Calculated properties

formula & symmetry & case & functional & remark & result \\
\hline
GeHgRb₂Se₄ & - & thin (001)-oriented layer, thickness ≈ 14 Å, indices referred to the ordered cell, S substituted for the outermost Se & PBEsol & - & mean distance to the nearest neighbour 2.601 Å; height between the outermost atoms 13.14 Å; distance from a replaced site to the nearest atom of the rest of the film 2.176 Å \\
Ga4AlAs5 & Imm2 & (100) surface, 8.1 Å film & r2SCAN & - & mean distance to the nearest neighbour 2.433 Å; distance between the film's outermost nuclei 6.518 Å; shortest distance between two atoms 2.419 Å \\
AsIn₅PSb₃(0 1 0) surface & Imm2, orthorhombic & t_film = 6.7 Å & r2SCAN & - & mean distance to the nearest neighbour 2.698 Å; distance between the film's outermost nuclei 5.194 Å; shortest distance between two atoms 2.554 Å \\
tin arsenide (SnAs) & - & thin (110)-oriented layer, approximately 12 Å thick, with Si on the outermost Sn sites & PBEsol & - & mean distance to the nearest neighbour 2.657 Å; height between the outermost atoms 9.988 Å; distance from a replaced site to the nearest atom of the rest of the film 2.505 Å \\
Ce₂In(11-20) surface & P6₃/mmc, hexagonal & t_film = 8.1 Å & PBEsol & - & mean distance to the nearest neighbour 3.069 Å; distance between the film's outermost nuclei 5.660 Å; shortest distance between two atoms 2.927 Å \\
Ba₂SnZn(0 1 0) surface & P2₁/m, monoclinic & t_film = 12.0 Å & r2SCAN & - & mean distance to the nearest neighbour 3.151 Å; distance between the film's outermost nuclei 9.857 Å; shortest distance between two atoms 2.822 Å \\
Pt2AuZn6 & C2/m & (100) surface, 8.1 Å film & r2SCAN & - & mean distance to the nearest neighbour 2.564 Å; distance between the film's outermost nuclei 6.830 Å; shortest distance between two atoms 2.472 Å \\
Ag₃BaIn & - & thin (100)-oriented layer, approximately 8 Å thick, with Zn on the outermost Ag sites & PBEsol & - & mean distance to the nearest neighbour 2.807 Å; height between the outermost atoms 5.242 Å; distance from a replaced site to the nearest atom of the rest of the film 2.609 Å \\
NbReS₄ & P-1, triclinic & two-dimensional (2D) nanosheet, 1 monolayer & r2SCAN+D3(BJ) & - & mean distance to the nearest neighbour 2.401 Å; height between the outermost atoms 3.520 Å; lattice constant a 6.552 Å; lattice constant b 11.36 Å \\
GeMn₆V₅(0 1 0) surface & Cmmm, orthorhombic & t_film = 12.0 Å & r2SCAN & doubtful & mean distance to the nearest neighbour 2.572 Å; distance between the film's outermost nuclei 10.82 Å; shortest distance between two atoms 2.548 Å \\
MoRhTi₃(0 0 1) surface & Cmcm, orthorhombic & t_film = 6.6 Å & r2SCAN & - & mean distance to the nearest neighbour 2.595 Å; distance between the film's outermost nuclei 4.347 Å; shortest distance between two atoms 2.559 Å \\
InY₂Zn & - & thin (110)-oriented layer, approximately 10 Å thick, with Sn on the outermost In sites & PBEsol & - & mean distance to the nearest neighbour 3.064 Å; height between the outermost atoms 7.686 Å; distance from a replaced site to the nearest atom of the rest of the film 3.168 Å \\
Sc5PtAu4 & P4/mmm & (101) surface, 13.2 Å film & r2SCAN & - & mean distance to the nearest neighbour 2.787 Å; distance between the film's outermost nuclei 12.44 Å; shortest distance between two atoms 2.629 Å \\
NiRuSc₂(1 1 0) surface & Fm-3m, cubic & t_film = 6.7 Å & r2SCAN & - & mean distance to the nearest neighbour 2.674 Å; distance between the film's outermost nuclei 4.537 Å; shortest distance between two atoms 2.597 Å \\
Heusler InPd₂Ti(1 1 0) surface & - & t_film = 9.0 Å & r2SCAN & - & mean distance to the nearest neighbour 2.662 Å; distance between the film's outermost nuclei 7.099 Å; shortest distance between two atoms 2.625 Å \\
Ir2Si & Pnma & (100) surface, 5.3 Å film & r2SCAN & - & mean distance to the nearest neighbour 2.390 Å; distance between the film's outermost nuclei 4.302 Å; shortest distance between two atoms 2.368 Å \\